Crystal & Case & Functional & Remark & net growth per cycle (GPC) of Rh at 200 °C [atoms/nm²] & net growth per cycle (GPC) of Rh at 300 °C [atoms/nm²] & net growth per cycle (GPC) of Rh at 400 °C [atoms/nm²] \\
\hline
Rh growth on Rh(211) by thermal ALD with sequential exposures to Rh(hexafluoroacetylacetonate)(CO)2 and O2 & doses: 10 Pa for 2 s then 100 Pa for 10 s, with 5 s purges, hfac: hexafluoroacetylacetonate & a mean-field microkinetic model on r2SCAN+rVV10//rev-vdW-DF2 (worse than guessing on published processes) & this model missed its lab check; every site acts as a step edge in the model; the precursor already loosens a ligand as it lands; the model has no sink for the precursor's carbon, so any that stays limits growth; crowding rests on a rough rule; saturation is unsure, as dense layers rebuild the surface; the slab's lower magnetic state isn't used; no growth of Rh, with solid RhO2 favoured; that may be false, as this functional puts deposition too far uphill & 0.00 & 0.00 & 0.00 \\